We ran PBEsol, harmonic on ClLu3O4 (space group Cm) and found that its lowest Γ-point optical phonon frequency (PBEsol, negative if imaginary) is 91 1/cm, its PBEsol wavenumber of the highest mode at q = 0 with no LO-TO correction is 563 1/cm, its lowest cell-doubling zone-boundary phonon frequency from PBEsol (imaginary frequencies given as negative) is 44 1/cm, its most negative imaginary-mode wavenumber calculated with the PBEsol functional (0 if none) is 0 1/cm, its highest phonon frequency calculated with PBEsol is 618 1/cm and its centroid of the PBEsol phonon density of states is 284 1/cm. When AgMo6Se8 Chevrel phase (element: Ag) is calculated with PBEsol, harmonic, the lowest Γ-point optical phonon frequency (PBEsol, negative if imaginary) is 12 1/cm, the PBEsol wavenumber of the highest mode at q = 0 with no LO-TO correction is 320 1/cm, the lowest cell-doubling zone-boundary phonon frequency from PBEsol (imaginary frequencies given as negative) is -16 1/cm and the highest phonon frequency calculated with PBEsol is 323 1/cm.